DFT results

At the DFT (r2SCAN) level, AuCuCa2As2 [P-6m2] shows an interband ε2 at 0.5 eV of 9.0, an interband ε2 at 0.75 eV of 7.1, an interband ε2 at 1 eV of 4.7, an interband ε2 at 1.25 eV of 4.1, an interband ε2 at 1.5 eV of 5.4 and an interband ε2 at 2 eV of 17.
According to DFT (r2SCAN), GaPdSc2 [Pmma] has an interband ε2 at 3 eV of 11 and an interband ε2 at 5 eV of 11.
At the DFT (r2SCAN) level, Ga2CuSc3 [P4/mmm] shows an interband ε2 at 3 eV of 14 and an interband ε2 at 5 eV of 10.
According to DFT (r2SCAN), TiNb3Mo [Cm] has an interband ε2 at 0.5 eV of 176, an interband ε2 at 0.75 eV of 92, an interband ε2 at 1 eV of 49, an interband ε2 at 1.25 eV of 28, an interband ε2 at 1.5 eV of 23 and an interband ε2 at 2 eV of 22.
According to DFT (r2SCAN), In4CuLa [Cmcm] has an interband ε2 at 0.5 eV of 124, an interband ε2 at 0.75 eV of 75, an interband ε2 at 1 eV of 49, an interband ε2 at 1.25 eV of 38, an interband ε2 at 1.5 eV of 32 and an interband ε2 at 2 eV of 22.
At the DFT (r2SCAN) level, AgPtMgSc [F-43m] shows an interband ε2 at 3 eV of 7.9 and an interband ε2 at 5 eV of 6.3.
According to DFT (r2SCAN), Zr2HfMgC [P4/mmm] has an interband ε2 at 0.5 eV of 2.2, an interband ε2 at 0.75 eV of 7.0, an interband ε2 at 1 eV of 20, an interband ε2 at 1.25 eV of 23, an interband ε2 at 1.5 eV of 18 and an interband ε2 at 2 eV of 16.
At the DFT (r2SCAN) level, Fe3TiHf2 [P4/mmm] shows an interband ε2 at 3 eV of 25 and an interband ε2 at 5 eV of 12.
According to DFT (r2SCAN), Sn2Ga2Sr [I4/mmm] has an interband ε2 at 3 eV of 19 and an interband ε2 at 5 eV of 4.3.
At the DFT (r2SCAN) level, AuMg2 [Pnma] shows an interband ε2 at 3 eV of 6.3 and an interband ε2 at 5 eV of 2.7.
At the DFT (r2SCAN) level, Al3Ga7 [P-1] shows an interband ε2 at 3 eV of 9.3 and an interband ε2 at 5 eV of 1.8.
At the DFT (r2SCAN) level, Mo6Ta [I4/mmm] shows an interband ε2 at 3 eV of 23 and an interband ε2 at 5 eV of 18.
At the DFT (r2SCAN) level, MoZr [P4/nmm] shows an interband ε2 at 3 eV of 20 and an interband ε2 at 5 eV of 11.
At the r²SCAN+rVV10 level, Zn2LaCa2Si2 [R-3m] shows an interband ε2 at 0.5 eV of 29, an interband ε2 at 0.75 eV of 30, an interband ε2 at 1 eV of 21, an interband ε2 at 1.25 eV of 16, an interband ε2 at 1.5 eV of 15 and an interband ε2 at 2 eV of 15.
At the r²SCAN+rVV10 level, Zr3Te2 [I4/mmm] shows an interband ε2 at 0.5 eV of 13, an interband ε2 at 0.75 eV of 12, an interband ε2 at 1 eV of 16, an interband ε2 at 1.25 eV of 8.4, an interband ε2 at 1.5 eV of 12 and an interband ε2 at 2 eV of 8.8.
According to DFT (r2SCAN), InPd6Mg5 [Immm] has an interband ε2 at 3 eV of 5.9 and an interband ε2 at 5 eV of 4.6.
At the DFT (r2SCAN) level, Sc4BBi2 [I4/mmm] shows an interband ε2 at 3 eV of 16 and an interband ε2 at 5 eV of 8.7.
At the DFT (r2SCAN) level, Ir2CoScB2 [Cmmm] shows an interband ε2 at 3 eV of 18 and an interband ε2 at 5 eV of 8.1.
According to DFT (r2SCAN), AuRhZr2 [P4/mmm] has an interband ε2 at 0.5 eV of 116, an interband ε2 at 0.75 eV of 95, an interband ε2 at 1 eV of 60, an interband ε2 at 1.25 eV of 28, an interband ε2 at 1.5 eV of 18 and an interband ε2 at 2 eV of 9.6.
At the r²SCAN+rVV10 level, BiSc2Te [R3m] shows an interband ε2 at 0.5 eV of 12, an interband ε2 at 0.75 eV of 22, an interband ε2 at 1 eV of 16, an interband ε2 at 1.25 eV of 8.9, an interband ε2 at 1.5 eV of 9.9 and an interband ε2 at 2 eV of 13.
According to DFT (r2SCAN), AgRh3Y4 [P4/mmm] has an interband ε2 at 3 eV of 8.8 and an interband ε2 at 5 eV of 8.9.
According to DFT (r2SCAN), Zn2AuAg2 [C2/m] has an interband ε2 at 3 eV of 8.4 and an interband ε2 at 5 eV of 3.7.
At the DFT (r2SCAN) level, Hf3CPN [P-3m1] shows an interband ε2 at 3 eV of 9.9 and an interband ε2 at 5 eV of 7.3.
At the DFT (r2SCAN) level, ScAgAu2 [Pmmn] shows an interband ε2 at 3 eV of 6.8 and an interband ε2 at 5 eV of 8.8.